First-principles data

Compound  Space group  Method  Distance to the next valence band [eV]
Br4 Ca1 Cs1 Rb1  I4mm, tetragonal  r2SCAN+rVV10  0.00
ordered LiI0.5Br0.5  P3m1, trigonal  r2SCAN+rVV10  0.00
O8 Ti1 Zn4 Zr1  C2/m, monoclinic  r²SCAN  0.16
Ca2LaCuSe4  Cmcm  r2SCAN+rVV10  0.06
Rb3TbAc2Se6  C2/m  r2SCAN+rVV10  0.00
strontium arsenide  Pnma, orthorhombic  r2SCAN+rVV10  0.00
La1 Rb1 Se1 Te1  R3m, rhombohedral  r2SCAN+rVV10  0.00
Br3 Li1 Na2  C2/m, monoclinic  r2SCAN+rVV10  0.00
Pb2Sb2Te5  P-3m1  r2SCAN+rVV10  0.45
C11H18O4  P-1, triclinic  r2SCAN+rVV10  0.00
As1 Ca4 N1 Se1  I4mm, tetragonal  r²SCAN  0.00
ScBe3As3  R-3  r²SCAN  0.00
C16H16N2O  P-1  r2SCAN+rVV10  0.19
Tl2CeSb2S6  C2/m  r2SCAN+rVV10  0.07
Be1 F6 In1 K1  P2_1/m, monoclinic  r²SCAN  0.00
B1 Cu1 S1 Se1  Cc, monoclinic  r²SCAN  0.31